Relaxed structures from a DFT study of an ordered monolayer of the phosphonic acid C11H23O3P (R-PO(OH)2 → RPO3H* + ½ H2, R = undec-10-enyl) on bare RuAl(110)

They can include metastable forms, forms that only their symmetry keeps from distorting, and reference structures, such as a clean host or a free molecule. Many lattices were held, and may come from another functional. Learned potentials proposed many of the starting structures, and made any amorphous part.

A slab (8 Al, 11 C, 22 H, 3 O, 1 P and 8 Ru atoms), relaxed in rev-vdW-DF2 with the first 8 atoms held:
53
Lattice="5.9535 0 0 0 4.2098 0 0 0 42" pbc="T T F"
Al 1.488 0 1
Al 4.465 0 1
Ru 0 2.105 1
Ru 2.977 2.105 1
Ru 0 0 3.105
Ru 2.977 0 3.105
Al 1.488 2.105 3.105
Al 4.465 2.105 3.105
Al 1.5 0.003 5.183
Al 4.444 0.003 5.207
Ru 2.997 2.109 5.226
Ru 5.933 2.104 5.222
Ru 0.004 0.013 7.228
Al 1.498 2.109 7.275
Ru 2.952 0.021 7.351
Al 4.479 2.103 7.477
O 4.816 2.405 9.31
O 3.008 4.205 9.571
P 3.861 3.131 10.286
H 2.83 1.219 10.397
H 5.43 0.467 11.01
O 2.902 2.085 10.973
C 4.847 3.917 11.562
H 0.426 2.385 11.664
H 4.162 0.256 12.231
C 5.786 3.004 12.357
H 1.402 0.256 12.569
H 5.192 2.32 12.988
C 0.79 3.821 13.228
H 2.275 2.275 13.453
H 0.207 0.3 13.869
C 1.711 2.969 14.1
H 3.284 0.236 14.261
H 1.099 2.34 14.775
C 2.69 3.796 14.935
H 4.19 2.247 15.14
H 2.126 0.276 15.591
C 3.639 2.955 15.789
H 5.262 0.18 15.917
H 3.044 2.333 16.485
C 4.634 3.786 16.6
H 0.233 2.299 16.906
H 4.072 0.305 17.212
C 5.531 2.95 17.514
H 1.091 0.268 17.901
H 4.896 2.272 18.114
C 0.43 3.797 18.468
H 5.695 0.235 19.047
H 3.129 3.907 19.119
C 1.246 2.987 19.431
C 2.555 3.144 19.652
H 0.702 2.219 19.997
H 3.091 2.53 20.38

A slab (8 Al, 11 C, 22 H, 3 O, 1 P and 8 Ru atoms), relaxed in rev-vdW-DF2 with the first 8 atoms held:
53
Lattice="-2.9768 4.2098 0 -2.9768 -4.2098 0 0 0 42" pbc="T T F"
Ru -2.977 -2.105 1
Al -4.465 0 1
Al -1.488 0 1
Ru -2.977 2.105 1
Al -1.488 -2.105 3.105
Ru -2.977 0 3.105
Ru 0 0 3.105
Al -1.488 2.105 3.105
Ru -2.975 -2.099 5.214
Al -4.475 -0.001 5.236
Al -1.48 0 5.233
Ru -2.98 2.098 5.201
Al -1.465 -2.067 7.283
Al -1.516 2.073 7.257
Ru -5.925 0.017 7.402
Ru -3.004 -0.016 7.377
O -3.126 -0.098 9.497
O -5.724 0.234 9.551
H -3.98 -2.536 10.133
P -4.453 -0.328 10.224
O -1.682 2.311 10.486
H -4.165 1.494 11.679
C -4.388 0.426 11.861
H -0.594 0.539 12.015
H -3.521 0.004 12.402
C -5.692 0.267 12.657
H -2.858 3.415 12.929
H -2.444 -2.043 13.654
H -1.882 1.585 13.792
C -2.756 -3.075 13.916
C -1.172 1.185 14.543
H -4.993 0.772 14.656
H -1.518 0.157 14.769
H -3.807 -1.171 15.605
H -3.303 2.657 15.589
C -4.222 -2.178 15.813
C -2.666 2.174 16.356
H -3.101 1.166 16.514
H -3.569 -2.619 16.59
H -1.801 -0.518 17.433
H -5.275 -0.244 17.518
C -2.75 2.964 17.662
H -1.687 -2.088 18.231
C -1.207 -1.092 18.169
H -2.133 2.467 18.434
H -3.331 0.446 19.367
C -1.302 -0.417 19.547
H -0.792 0.566 19.5
C -2.723 -0.228 19.986
H -0.759 -1.026 20.292
C -3.294 -0.84 21.027
H -4.343 -0.679 21.284
H -2.726 -1.523 21.667

A slab (8 Al, 11 C, 22 H, 3 O, 1 P and 8 Ru atoms), relaxed in rev-vdW-DF2 with the first 8 atoms held:
53
Lattice="-2.9768 4.2098 0 -2.9768 -4.2098 0 0 0 42" pbc="T T F"
Ru -2.977 -2.105 1
Al -4.465 0 1
Al -1.488 0 1
Ru -2.977 2.105 1
Al -1.488 -2.105 3.105
Ru -2.977 0 3.105
Ru 0 0 3.105
Al -1.488 2.105 3.105
Al -4.467 0.025 5.095
Al -1.485 0.017 5.153
Ru -2.979 -2.093 5.305
Ru -2.971 2.123 5.274
Ru -5.861 -0.072 7.168
Ru -3.062 -0.03 7.152
Al -1.471 -2.065 7.571
Al -1.498 1.964 7.599
O -1.681 -2.207 9.449
O -4.255 -2.239 9.518
H -2.574 0.295 10.071
P -2.946 -1.89 10.262
O -2.917 -0.362 10.731
H -3.008 -3.85 11.541
C -2.917 -2.782 11.817
H -3.745 1.504 11.996
H -3.832 -2.515 12.379
C -4.623 1.666 12.642
H -1.612 -1.491 12.977
H -4.774 -0.303 13.525
H -2.412 0.383 13.763
C -4.537 0.731 13.849
C -3.156 0.733 14.505
H -2.333 -3.207 14.594
H -2.864 1.77 14.764
H -3.479 -1.15 15.523
H -1.018 -0.746 15.551
C -3.082 -0.141 15.757
C -1.667 -0.276 16.316
H -3.751 0.273 16.536
H -1.241 0.733 16.49
H -2.535 2.421 17.392
H -2.036 -2.084 17.452
C -1.593 -1.081 17.613
C -3.141 2.977 18.133
H -5.646 -0.234 18.217
H -2.221 -0.597 18.385
H -3.991 -2.767 19.312
H -3.557 1.292 19.429
C -3.054 2.278 19.498
C -1.636 2.09 19.946
H -3.609 2.869 20.25
C -4.059 -1.537 21.013
H -3.011 -1.695 21.276
H -4.641 -0.88 21.668

A slab (20 Al, 22 C, 44 H, 6 O, 2 P and 20 Ru atoms), relaxed in rev-vdW-DF2 with the first 20 atoms held:
114
Lattice="-8.9303 8.4196 0 -2.9768 -4.2098 0 0 0 42" pbc="T T F"
Ru -2.977 -2.105 1
Al -4.465 0 1
Al -1.488 0 1
Ru -8.93 2.105 1
Ru -5.954 2.105 1
Ru -2.977 2.105 1
Al -10.419 4.21 1
Al -7.442 4.21 1
Al -4.465 4.21 1
Ru -8.93 6.315 1
Al -4.465 -2.105 3.105
Al -1.488 -2.105 3.105
Ru -5.954 0 3.105
Ru -2.977 0 3.105
Ru 0 0 3.105
Al -7.442 2.105 3.105
Al -4.465 2.105 3.105
Ru -8.93 4.21 3.105
Ru -5.954 4.21 3.105
Al -7.442 6.315 3.105
Al -1.501 -0.028 5.128
Al -4.482 -0.004 5.173
Ru -8.924 2.098 5.202
Ru -5.941 2.115 5.205
Ru -2.962 2.092 5.246
Al -10.381 4.195 5.184
Al -4.476 4.208 5.213
Ru -8.944 6.304 5.215
Ru -2.993 -2.13 5.302
Al -7.433 4.208 5.255
Ru -0.032 0.029 7.169
Ru -2.949 0.092 7.196
Ru -5.941 0.021 7.27
Al -7.429 2.095 7.278
Al -7.457 6.314 7.268
Al -4.486 2.144 7.361
Ru -8.949 4.177 7.378
Ru -5.963 4.229 7.443
Al -10.366 6.322 7.439
Al -4.474 -2.026 7.591
O -1.674 -1.606 9.239
O -4.14 -2.264 9.435
O -8.892 4.139 9.596
O -6.29 4.408 9.646
P -2.771 -2.214 10.141
H -8.134 1.592 10.121
H -10.343 4.475 10.211
O -7.359 2.197 10.312
P -7.548 3.787 10.269
H -2.795 0.672 10.586
O -11.253 4.753 10.585
H -4.45 0.209 11.017
C -3.405 0.209 11.38
H -7.126 6.397 11.542
C -2.931 -1.231 11.628
H -6.082 -1.227 11.727
H -8.851 6.09 11.657
C -7.623 4.332 11.989
H -1.93 -1.227 12.096
C -7.882 5.838 12.123
H -4.747 2.57 12.224
H -3.606 -1.77 12.317
C -3.686 2.5 12.536
H -8.41 3.747 12.498
H -6.663 4.048 12.455
C -3.282 1.031 12.663
H -2.23 0.98 13.012
H -10.553 4.178 13.011
H -6.255 1.054 13.111
H -9.243 7.962 13.343
H -3.879 0.558 13.467
H -7.894 0.617 13.592
C -7.86 6.319 13.578
C -11.185 3.592 13.705
C -6.831 0.503 13.879
C -3.471 3.233 13.861
H -6.855 6.134 14.004
H -5.381 -1.069 14.149
H -8.56 5.713 14.186
H -1.943 -2.223 14.366
H -4.034 2.708 14.658
H -6.365 3.2 14.7
H -3.587 -2.677 14.819
H -8.038 2.745 15.041
C -2.528 -2.766 15.134
C -11.052 4.179 15.111
C -6.607 1.122 15.261
C -6.995 2.596 15.38
H -5.541 1.011 15.544
H -10.008 4.079 15.466
H -2.167 -0.088 15.613
H -8.697 7.814 15.823
H -7.173 0.535 16.011
H -3.807 -0.502 16.119
H -6.478 5.227 16.27
C -2.744 -0.588 16.415
C -2.34 -2.061 16.476
H -2.334 2.13 16.746
C -6.841 3.117 16.816
H -10.211 6.278 16.783
C -7.061 4.592 16.951
H -5.814 2.874 17.153
H -2.924 -2.576 17.262
H -7.527 2.571 17.49
C -2.793 1.635 17.613
C -2.527 0.165 17.734
C -7.885 5.178 17.825
H -7.976 6.266 17.882
H -1.472 0.014 18.044
H -3.656 3.446 18.309
H -3.152 -0.272 18.533
C -3.524 2.371 18.456
H -8.491 4.591 18.522
H -4.009 1.927 19.331

A slab (20 Al, 22 C, 44 H, 6 O, 2 P and 20 Ru atoms), relaxed in rev-vdW-DF2 with the first 20 atoms held:
114
Lattice="2.9768 8.4196 0 -5.9535 4.2098 0 0 0 42" pbc="T T F"
Ru -2.977 2.105 1
Ru 0 2.105 1
Al -4.465 4.21 1
Al -1.488 4.21 1
Al 1.488 4.21 1
Ru -2.977 6.315 1
Ru 0 6.315 1
Al -1.488 8.42 1
Al 1.488 8.42 1
Ru -2.977 10.524 1
Ru 0 0 3.105
Al -1.488 2.105 3.105
Ru -2.977 4.21 3.105
Ru 0 4.21 3.105
Al -4.465 6.315 3.105
Al -1.488 6.315 3.105
Al 1.488 6.315 3.105
Ru -2.977 8.42 3.105
Ru 0 8.42 3.105
Al -1.488 10.524 3.105
Ru -2.977 2.12 5.204
Ru -0.001 2.092 5.207
Al -4.457 4.214 5.245
Al -1.485 4.196 5.248
Al 1.481 4.205 5.17
Ru -2.951 6.299 5.202
Al -1.483 8.434 5.163
Al 1.475 8.437 5.233
Ru -2.996 10.547 5.198
Ru -0.002 6.314 5.276
Al -4.42 6.271 7.237
Ru -2.977 8.405 7.204
Al -1.531 10.55 7.245
Al -1.503 2.098 7.309
Ru 0.091 4.13 7.318
Ru -0.107 8.472 7.298
Ru -0.009 0.029 7.38
Ru -2.987 4.177 7.445
Al -1.511 6.222 7.393
Al 1.523 6.348 7.371
O -0.969 7.154 9.039
O 1.066 5.678 9.152
O -5.847 4.169 9.549
O -3.256 3.892 9.615
H -4.421 6.535 10.011
P 0.121 6.578 10.003
H 1.792 8.049 10.202
P -4.516 4.357 10.325
H -0.623 3.646 10.639
O 0.929 7.725 10.699
O -4.379 5.904 10.769
H -2.404 10.112 10.859
H -1.789 5.77 11.132
C -0.706 5.695 11.333
C -0.317 4.226 11.529
H 0.777 4.121 11.632
H -0.845 9.998 11.688
C -1.865 10.414 11.778
C -4.777 3.526 11.894
H -1.267 1.665 12.061
H -2.894 7.847 12.205
H -0.502 6.273 12.251
H -2.763 12.334 12.267
H -4.008 3.836 12.618
H -2.092 3.964 12.707
C -1.025 3.687 12.773
C -0.92 2.18 12.978
C -2.586 9.842 13.002
H -3.645 10.168 12.972
H 0.141 1.9 13.111
C -2.522 8.325 13.132
H -1.464 8.017 13.236
H 0.983 8.086 13.496
H -3.577 5.79 13.642
H -0.64 4.212 13.67
H -2.162 10.296 13.92
H -2.798 1.99 14.034
C -1.739 1.701 14.176
H -4.387 8.103 14.202
C -3.325 7.819 14.331
C 1.318 8.614 14.412
C -3.23 6.312 14.554
H 2.375 8.321 14.563
H -2.169 6.023 14.684
H 0.22 6.109 14.922
H -1.406 2.23 15.091
H -4.298 3.785 15.123
H -2.988 8.342 15.248
H -0.565 8.437 15.466
H -5.101 6.117 15.623
C 0.493 8.143 15.608
C -4.038 5.838 15.762
C 0.574 6.634 15.832
C -3.938 4.335 16.015
H 1.628 6.331 15.964
H -2.881 4.045 16.147
H -0.513 4.087 16.323
H 0.827 8.673 16.52
H -2.113 10.218 16.595
H -3.703 6.386 16.664
H -1.29 6.495 16.91
C -0.242 6.158 17.042
H -5.786 4.217 17.125
C -4.736 3.88 17.245
C -0.215 4.668 17.208
C -1.736 10.814 17.438
H 0.133 6.643 17.962
H -4.344 4.381 18.149
C 0.151 4.015 18.314
H 0.145 2.923 18.362
C -1.286 10.179 18.523
H -1.3 9.089 18.596
H 0.461 4.55 19.215
H -0.892 10.73 19.382

A slab (20 Al, 22 C, 44 H, 6 O, 2 P and 20 Ru atoms), relaxed in rev-vdW-DF2 with the first 20 atoms held:
114
Lattice="2.9768 8.4196 0 -5.9535 4.2098 0 0 0 42" pbc="T T F"
Ru -2.977 2.105 1
Ru 0 2.105 1
Al -4.465 4.21 1
Al -1.488 4.21 1
Al 1.488 4.21 1
Ru -2.977 6.315 1
Ru 0 6.315 1
Al -1.488 8.42 1
Al 1.488 8.42 1
Ru -2.977 10.524 1
Ru 0 0 3.105
Al -1.488 2.105 3.105
Ru -2.977 4.21 3.105
Ru 0 4.21 3.105
Al -4.465 6.315 3.105
Al -1.488 6.315 3.105
Al 1.488 6.315 3.105
Ru -2.977 8.42 3.105
Ru 0 8.42 3.105
Al -1.488 10.524 3.105
Al -1.509 8.401 5.136
Ru -0.001 2.106 5.196
Al -4.496 4.211 5.224
Al -1.477 4.199 5.218
Al 1.487 4.205 5.172
Ru -2.958 6.288 5.215
Al 1.523 8.424 5.183
Ru -2.968 10.524 5.238
Ru -0.028 10.507 5.232
Ru 0.001 6.324 5.284
Ru -2.924 8.421 7.215
Ru -0.045 8.47 7.196
Al -1.474 2.178 7.291
Ru -3.011 4.241 7.278
Ru 0.087 4.169 7.3
Al -4.451 6.311 7.282
Ru -0.072 0.083 7.395
Al 1.533 6.352 7.379
Al -1.518 6.268 7.483
Al -1.514 10.575 7.462
O 1.041 5.648 9.106
O -3.822 2.768 9.22
O -1.361 6.471 9.401
O -3.024 12.472 9.637
H -3.245 5.376 9.883
P 0.017 6.31 10.073
P -4.623 3.665 10.202
H 1.515 7.957 10.195
H -1.35 3.756 10.527
O 0.578 7.705 10.547
O -3.754 4.941 10.618
H 0.314 3.281 10.883
H -3.129 9.676 10.952
H -1.46 9.186 11.233
C -0.553 3.833 11.288
C -0.179 5.3 11.536
C -2.288 9.779 11.662
H -2.153 1.567 11.765
C -1.856 11.248 11.781
H 0.744 5.38 12.133
H -0.976 5.793 12.122
H -0.5 1.165 12.215
H -3.884 2.915 12.336
H -3.888 7.585 12.265
H -2.607 11.831 12.344
C -1.386 1.741 12.542
C -1.026 3.22 12.606
H -2.238 7.148 12.672
H -1.909 3.793 12.952
C -3.095 7.755 13.017
C -2.689 9.226 13.033
H -0.081 7.994 13.175
H -0.251 3.373 13.382
H -3.525 9.829 13.438
H -4.687 5.564 13.633
H 1.569 7.563 13.606
H -1.856 9.369 13.747
C 0.707 8.178 13.928
C 1.1 9.653 13.899
H -3.03 5.172 14.088
H 0.229 10.26 14.217
C -3.914 5.763 14.399
C -3.559 7.249 14.384
H -0.928 6.036 14.58
H -1.095 1.42 14.662
H -4.441 7.831 14.716
H 0.726 5.617 15.028
H -2.565 12.004 15.035
H -2.773 7.45 15.137
C -0.143 6.23 15.335
C 0.235 7.71 15.304
H -3.875 3.191 15.472
H -0.63 8.32 15.627
C -4.752 3.789 15.784
C -4.401 5.275 15.763
H -1.723 4.021 15.864
H -5.283 5.868 16.067
H 1.028 7.905 16.052
H -3.447 10.034 16.395
H -3.628 5.477 16.528
C -1.087 4.323 16.708
C -0.64 5.756 16.706
H -1.493 6.401 16.998
C -2.694 10.292 17.152
C -2.244 11.722 17.163
H 0.14 5.91 17.474
H 2.867 8.156 17.489
H -1.17 2.394 17.588
C -0.785 3.415 17.64
H -4.415 3.441 17.905
H -2.633 8.311 17.91
C -2.251 9.333 17.97
H -0.149 3.662 18.496
H -1.498 9.536 18.736

A slab (20 Al, 22 C, 44 H, 6 O, 2 P and 20 Ru atoms), relaxed in rev-vdW-DF2 with the first 20 atoms held:
114
Lattice="2.9768 8.4196 0 -5.9535 4.2098 0 0 0 42" pbc="T T F"
Ru -2.977 2.105 1
Ru 0 2.105 1
Al -4.465 4.21 1
Al -1.488 4.21 1
Al 1.488 4.21 1
Ru -2.977 6.315 1
Ru 0 6.315 1
Al -1.488 8.42 1
Al 1.488 8.42 1
Ru -2.977 10.524 1
Ru 0 0 3.105
Al -1.488 2.105 3.105
Ru -2.977 4.21 3.105
Ru 0 4.21 3.105
Al -4.465 6.315 3.105
Al -1.488 6.315 3.105
Al 1.488 6.315 3.105
Ru -2.977 8.42 3.105
Ru 0 8.42 3.105
Al -1.488 10.524 3.105
Al -1.51 8.394 5.137
Ru -0.001 2.104 5.196
Al -4.497 4.208 5.224
Al -1.475 4.195 5.216
Ru -2.959 6.284 5.213
Al -4.467 8.411 5.174
Al 1.524 8.42 5.186
Ru -2.966 10.519 5.239
Ru -0.027 10.501 5.235
Ru 0.002 6.321 5.281
Ru -2.925 8.436 7.216
Ru -0.049 8.486 7.195
Al -1.472 2.185 7.296
Ru 0.085 4.175 7.303
Ru -3.007 4.251 7.271
Al -4.448 6.321 7.28
Ru -0.066 0.093 7.396
Al 1.529 6.368 7.375
Al -1.517 6.282 7.472
Al -1.515 10.591 7.471
O 1.033 5.663 9.1
O -3.843 2.751 9.239
O -1.364 6.5 9.388
O 2.923 8.275 9.634
H -3.271 5.375 9.882
P 0.009 6.329 10.066
P -4.639 3.662 10.21
H 1.512 7.971 10.191
H -1.36 3.769 10.509
O -3.758 4.93 10.626
O 0.578 7.716 10.55
H 0.302 3.296 10.878
H -3.134 9.662 10.953
C -0.569 3.849 11.276
H -1.466 9.193 11.267
C -0.198 5.316 11.525
C -2.307 9.78 11.678
H -2.168 1.58 11.753
C -1.893 11.255 11.792
H 0.72 5.397 12.129
H -1 5.808 12.104
H -0.521 1.182 12.225
H -3.887 7.567 12.276
H -2.662 11.833 12.335
H -3.934 2.936 12.364
C -1.41 1.761 12.536
C -1.05 3.24 12.592
H -2.238 7.159 12.718
H -1.935 3.814 12.93
C -3.11 7.757 13.04
C -2.725 9.234 13.046
H -0.103 8.01 13.186
H -0.28 3.397 13.373
H -3.576 9.83 13.431
H -4.677 5.548 13.652
H 1.542 7.596 13.651
H -1.907 9.397 13.773
C 0.673 8.215 13.945
C 1.062 9.689 13.894
H -3.024 5.188 14.15
H 0.187 10.3 14.193
C -3.923 5.77 14.432
C -3.591 7.261 14.404
H -1.142 1.47 14.662
H -0.945 6.055 14.663
H -4.487 7.835 14.712
H 0.717 5.689 15.127
H -2.541 11.988 15.057
H -2.823 7.483 15.17
C 0.187 7.781 15.327
C -0.165 6.296 15.409
H -3.865 3.211 15.573
H -0.692 8.387 15.62
C -4.763 3.802 15.833
C -4.433 5.293 15.791
H -1.675 4.031 16.128
H -5.332 5.876 16.064
H 0.967 8.012 16.078
H -3.485 10.054 16.436
H -3.683 5.524 16.571
C -0.646 5.872 16.803
C -0.985 4.415 16.893
H -1.542 6.473 17.052
C -2.751 10.329 17.207
C -2.307 11.761 17.202
H 2.788 8.196 17.478
H 0.118 6.124 17.56
H -0.802 2.521 17.838
C -0.511 3.574 17.816
H -4.511 3.501 17.974
H -2.711 8.364 18.004
C -2.329 9.387 18.054
H 0.186 3.911 18.59
H -1.596 9.606 18.836

A slab (20 Al, 22 C, 44 H, 6 O, 2 P and 20 Ru atoms), relaxed in rev-vdW-DF2 with the first 20 atoms held:
114
Lattice="-8.9303 8.4196 0 -2.9768 -4.2098 0 0 0 42" pbc="T T F"
Ru -2.977 -2.105 1
Al -4.465 0 1
Al -1.488 0 1
Ru -8.93 2.105 1
Ru -5.954 2.105 1
Ru -2.977 2.105 1
Al -10.419 4.21 1
Al -7.442 4.21 1
Al -4.465 4.21 1
Ru -8.93 6.315 1
Al -4.465 -2.105 3.105
Al -1.488 -2.105 3.105
Ru -5.954 0 3.105
Ru -2.977 0 3.105
Ru 0 0 3.105
Al -7.442 2.105 3.105
Al -4.465 2.105 3.105
Ru -8.93 4.21 3.105
Ru -5.954 4.21 3.105
Al -7.442 6.315 3.105
Al -10.406 4.231 5.13
Ru -2.965 -2.097 5.214
Al -7.43 0.001 5.213
Al -1.526 0.011 5.185
Ru -8.944 2.113 5.243
Ru -5.965 2.093 5.205
Ru -2.984 2.111 5.202
Al -7.425 4.209 5.172
Al -4.475 0.001 5.256
Ru -8.915 6.335 5.301
Ru -8.95 4.136 7.199
Ru -11.877 4.193 7.169
Al -4.453 -2.099 7.27
Al -4.48 2.119 7.278
Ru -5.966 4.196 7.271
Al -1.539 -2.101 7.434
Ru -5.946 -0.015 7.446
Ru -2.96 0.035 7.378
Al -7.422 2.073 7.357
Al -7.424 6.255 7.581
O -10.204 5.81 9.227
O -7.744 6.491 9.43
O -3.011 0.062 9.599
O -5.613 -0.203 9.651
H -3.767 2.608 10.13
P -9.115 6.431 10.131
H -1.56 -0.269 10.203
P -4.353 0.413 10.276
O -4.538 2.003 10.333
O -0.647 -0.541 10.575
H -9.069 3.552 10.568
H -7.425 4.013 11.044
C -8.479 4.012 11.379
H -4.726 -2.213 11.512
C -8.96 5.45 11.62
H -3.013 -1.877 11.696
H -5.804 5.448 11.714
C -4.279 -0.142 11.994
C -4.003 -1.646 12.126
H -9.966 5.441 12.078
H -7.158 1.653 12.266
H -8.295 5.993 12.315
H -5.246 0.127 12.454
H -3.503 0.45 12.512
C -8.228 1.722 12.542
C -8.638 3.189 12.657
H -1.315 0.002 12.984
H -9.7 3.238 12.974
H -5.664 3.171 13.093
H -11.579 4.666 13.392
H -8.067 3.663 13.479
C -4.073 -2.139 13.576
H -4.046 3.613 13.636
C -0.725 0.594 13.708
C -8.485 0.987 13.859
C -5.12 3.72 13.884
H -5.098 -1.978 13.962
H -6.584 5.286 14.112
H -3.411 -1.524 14.216
H -9.994 6.397 14.356
H -5.599 1.021 14.656
H -7.949 1.513 14.675
H -8.363 6.854 14.85
C -0.908 -0.003 15.104
H -3.944 1.48 15.069
C -9.43 6.942 15.138
C -5.39 3.092 15.253
H -1.966 0.092 15.419
C -5 1.619 15.368
H -6.465 3.196 15.498
H -9.803 4.259 15.631
H -3.293 -3.641 15.843
H -4.853 3.673 16.028
H -5.533 -1.031 16.205
H -8.176 4.684 16.166
C -9.245 4.77 16.439
C -9.652 6.243 16.477
H -1.789 -2.096 16.757
C -5.205 1.075 16.79
H -6.68 6.259 16.808
C -4.971 -0.4 16.908
H -6.247 1.301 17.092
H -9.09 6.763 17.275
H -4.551 1.618 17.497
C -9.211 2.562 17.671
H -4.054 -2.078 17.827
C -4.158 -0.991 17.787
C -9.488 4.034 17.762
H -10.549 4.184 18.047
H -5.365 4.982 18.409
H -3.572 -0.409 18.506
C -8.485 1.848 18.535
H -8.881 4.485 18.568
H -8.013 2.312 19.407
